Simulation summary

At the r2SCAN+rVV10 level, a surface Ir atom (bonded to 9 Ir, and to O of the adsorbate; level with the adsorbate-free surface's top heavy atom) beside intact adsorbed N2O on Ir(111) (clean surface) (at a coverage of 0.98/nm²) (remark: at best metastable, as a reacted form is lower) shows a smallest bonded Ir–Ir distance of 2.69 Å, a largest bonded Ir–Ir distance of 2.77 Å and a surface–adsorbate Ir–O bond length of 2.04 Å.